Compound & Symmetry & Case & Functional & Remark & Result \\
\hline
monoclinic HfO$_{2}$ & P2$_{1}$/c, #14 & substitutional tungsten impurity at the hafnium site neighboring a missing oxygen atom, on the 3-fold Hf-coordinated O site (mean O–Hf 2.08 Å), magnetic moment 2 μB in the +2 charge state and 1 μB in the +1 state, metastable configuration for charges +2 and +1 & HSE06 & - & generalized coordinate change ΔQ, charge states +2/+1 3.84 amu^½ Å; largest atomic displacement between the +2 and +1 charge states 0.17 Å \\
amorphous SiO2 with 4.1 OH per nm² & - & band of the antisymmetric deformation of CH3 bonded to O (6 modes per cell) at the reacting site before the step O-H* + O-Hf(OMe)3* → (O)2Hf(OMe)2* + MeOH (earlier: Hf(OMe)4 monomer binds at O-H and loses OMe as MeOH), 1.5 nm² cell & PBEsol & not checked against measurements; one small patch, and a learned potential made the glass; rough, from few k-points & in-plane infrared intensity I$_{x}$ + I$_{y}$ per cell 29 km/mol \\